Calculated properties

crystal  space group  functional  net magnetic moment [μB per atom]
Na6Ba10W5O28  I-4  HSE06  0.00
ReAuO4  Cmcm, #63  PBE  0.00
Na2KPO4  I-42m, #121  r2SCAN  0.00
potassium hexafluorostannate (K2SnF6)  P21/c, #14  r2SCAN  0.00
Be3Ni2Nb  P6/mmm, #191  r2SCAN  0.00
BeCO3  P-6  HSE06  0.00
PtCo2O5  C2/c, #15  r2SCAN  0.00
RbNaBe2As2  P-3m1  r2SCAN  0.00